Task: estimate the r²SCAN+rVV10 result for rhombohedral LiAg2LaCl6 (#146).
Answer: average volume per atom 24.4 Å3/atom

Q: What does r2SCAN give for EuCoAs2 (Cmcm)?
A: The average volume per atom is 18.9 Å3/atom.

Q: What does r2SCAN give for triclinic RbLuP2S6 (#2)?
A: The average volume per atom is 24.7 Å3/atom.

Q: What does r²SCAN+U give for tetragonal CsTl2Cu2F7 (#139)?
A: The average volume per atom is 16.2 Å3/atom.

Q: What does r2SCAN give for cubic MgNbMn4 (#216)?
A: The average volume per atom is 14.5 Å3/atom.

Q: What does r2SCAN give for tetragonal BaSrLa2Ir (#123)?
A: The average volume per atom is 40.8 Å3/atom.

Q: What does r2SCAN give for rhombohedral Ba3Pd7B2 (#166)?
A: The average volume per atom is 18.7 Å3/atom.

Q: What does r2SCAN give for monoclinic Co3SnTe5 (#10)?
A: The average volume per atom is 21.5 Å3/atom.

Task: estimate the r2SCAN result for tetragonal Y3Rh2Ag (#123).
Answer: average volume per atom 21.2 Å3/atom

Q: What does r²SCAN+rVV10 give for tetragonal LaYO2Br2 (#99)?
A: The average volume per atom is 20.7 Å3/atom.

Task: estimate the r²SCAN+rVV10 result for tetragonal Ba8Bi5Sb (#82).
Answer: average volume per atom 42.1 Å3/atom

Q: What does r²SCAN+U give for triclinic Pu(HSO4)2(SO4) (#2)?
A: The average volume per atom is 11.9 Å3/atom.